According to r²SCAN, the (001) facet of Na6WSiS8 (I-4, no. 82) has a surface energy σ of 0.27 J m-2.
According to r²SCAN, the (10-11) facet of cobalt nickel phosphide CoNi3P8 (R-3, no. 148) (no spin) has a surface energy σ of 1.22 J m-2.
At the r²SCAN level, the (203) surface of ZnPdO2 (P42/mmc) shows a surface energy σ of 1.34 J m-2.
According to r²SCAN, the (201) surface of Ac2GaAlO6 (P4/mmm) has a surface energy σ of 1.55 J m-2.